When CdSiN2 (space group R3m) (-0.5% biaxial strain in the (0001) plane) is calculated with DFT (PBEsol), the lowest zone-center optical phonon frequency (negative if imaginary) is 113.7 1/cm. We ran DFT (PBEsol) on Ge3Si3N8 (space group #174) (+0.5% uniaxial strain along [0001]) and found that its lowest zone-center optical phonon frequency (negative if imaginary) is 135.8 1/cm and its mean electronic dielectric constant ε_∞ is 4.735. When SrScCu10 (space group P6/mmm) is calculated with SevenNet-0 (machine-learned potential), the lowest zone-center optical phonon frequency (negative if imaginary) is 50.84 1/cm. When Ni2GeSi (space group #4) is calculated with MACE-MPA-0 (machine-learned potential), the lowest zone-center optical phonon frequency (negative if imaginary) is 113.0 1/cm. When a 2D slab of WPI is calculated with PET-OMat-S (machine-learned potential), the lowest zone-center optical phonon frequency (negative if imaginary) is 116.0 1/cm. When B2 RuAl (space group Pm-3m) (-2.4% biaxial strain in the (001) plane) is calculated with MACE-MPA-0 (machine-learned potential), the lowest zone-center optical phonon frequency (negative if imaginary) is 304.6 1/cm. We ran PET-OMat-S (machine-learned potential) on PbRbBr3 (space group #221) (at 2 GPa) and found that its lowest zone-center optical phonon frequency (negative if imaginary) is -28.55 1/cm. We ran SevenNet-0+D3(BJ) (machine-learned potential) on AlSrLi3Te4 (space group #215) and found that its lowest zone-center optical phonon frequency (negative if imaginary) is 29.27 1/cm. We ran revPBE+D3(BJ) on ZnTe (space group #216) (+1.2% biaxial strain in the (001) plane) and found that its lowest zone-center optical phonon frequency (negative if imaginary) is 186.7 1/cm. We ran SevenNet-l3i5+D3(BJ) (machine-learned potential) on InZnScO4 (space group #160) (-1.6% uniaxial strain along [11-20]) and found that its lowest zone-center optical phonon frequency (negative if imaginary) is 76.19 1/cm. When H4MgZnO4 (space group #12) (+1.5% uniaxial strain along [010]) is calculated with PET-OMat-S+D3(BJ) (machine-learned potential), the lowest zone-center optical phonon frequency (negative if imaginary) is 142.6 1/cm. When Mo2Se3Te (space group #156) (-0.5% uniaxial strain along [11-20]) is calculated with MACE-MPA-0+D3(BJ) (machine-learned potential), the lowest zone-center optical phonon frequency (negative if imaginary) is 20.79 1/cm. We ran Stillinger-Weber (force field) on ZnCdS2 (space group #115) (-4.5% uniaxial strain along [100], other dimensions held) and found that its lowest zone-center optical phonon frequency (negative if imaginary) is 139.4 1/cm. We ran PET-OMat-S (machine-learned potential) on AlMgPO5 (space group #14) (+3.38% shear strain between [010] and [001]) and found that its lowest zone-center optical phonon frequency (negative if imaginary) is 81.66 1/cm. We ran PET-OMat-S (machine-learned potential) on Pb2SnSi3Ge6 (space group #157) (-2.4% biaxial strain in the (0001) plane) and found that its lowest zone-center optical phonon frequency (negative if imaginary) is 40.58 1/cm. We ran DFT (PBEsol) on AlInO3 (space group #194) and found that its lowest zone-center optical phonon frequency (negative if imaginary) is 92.09 1/cm. We ran DFT (PBEsol) on beta-MgPd3 (space group Pm-3m) and found that its lowest zone-center optical phonon frequency (negative if imaginary) is 140.7 1/cm. We ran SevenNet-0 (machine-learned potential) on SnGeSiO6 (space group #3) and found that its lowest zone-center optical phonon frequency (negative if imaginary) is -102.8 1/cm. We ran SevenNet-0 (machine-learned potential) on NiCo2Si6 (space group #164) (-2.4% biaxial strain in the (0001) plane) and found that its lowest zone-center optical phonon frequency (negative if imaginary) is 77.80 1/cm. We ran PET-OMAD-S+D3(BJ) (machine-learned potential) on AlBNP (space group #187) (on the lattice of AlBNAs) and found that its lowest zone-center optical phonon frequency (negative if imaginary) is 70.53 1/cm. We ran r2SCAN meta-GGA on Zn3HgSe2Te2 (space group #25) and found that its lowest zone-center optical phonon frequency (negative if imaginary) is 22.18 1/cm. When SnSi4C5 (space group #119) is calculated with r2SCAN meta-GGA, the lowest zone-center optical phonon frequency (negative if imaginary) is 145.2 1/cm, the mean electronic dielectric constant ε_∞ is 7.048 and the isotropically averaged refractive index n(λ → ∞) is 2.655. When marcasite-type RuP2 is calculated with DFT (PBEsol), the lowest zone-center optical phonon frequency (negative if imaginary) is 191.3 1/cm. When Ta4C3N (space group Pm-3m) is calculated with PET-OMAD-S (machine-learned potential), the lowest zone-center optical phonon frequency (negative if imaginary) is -41.46 1/cm. When HgZnSeTe (space group #156) is calculated with PET-MAD-S 1.6 (machine-learned potential), the lowest zone-center optical phonon frequency (negative if imaginary) is 33.18 1/cm. We ran DFT (PBE) on hexagonal close-packed Rb and found that its lowest zone-center optical phonon frequency (negative if imaginary) is 17.99 1/cm. We ran DFT (PBEsol) on a 2D slab of BiSbSeTe2 and found that its lowest zone-center optical phonon frequency (negative if imaginary) is 45.99 1/cm. When Zn5MgO6 (space group #146) is calculated with SevenNet-0 (machine-learned potential), the lowest zone-center optical phonon frequency (negative if imaginary) is 101.5 1/cm. When NiRuSi2 (space group #4) (+1.6% biaxial strain in the (100) plane, other dimensions held) is calculated with DFT-LDA, the lowest zone-center optical phonon frequency (negative if imaginary) is 128.1 1/cm. When AlYO3 (space group #167) is calculated with SevenNet-0+D3(BJ) (machine-learned potential), the lowest zone-center optical phonon frequency (negative if imaginary) is -50.46 1/cm. We ran r2SCAN meta-GGA on B2AsSb (space group #115) (-1% biaxial strain in the (001) plane) and found that its lowest zone-center optical phonon frequency (negative if imaginary) is 160.8 1/cm. We ran PET-OMAD-S (machine-learned potential) on BiMgRb (space group #129) and found that its lowest zone-center optical phonon frequency (negative if imaginary) is 48.48 1/cm.